At the DFT (PBE) level, a sheet of Al2InGaSe4 shows an enthalpy of mixing from the two-dimensional end members In$_3$GaSe$_4$ and Al$_3$GaSe$_4$ of the same structure type of -8.864 meV atom⁻¹.